Computed values

Calculations on tetragonal Ti2CoIrAs2 (P-4m2) with LDA yield an enthalpy of mixing ΔH_mix from the F-43m end members TiIrAs and TiCoAs of 24.51 meV per atom.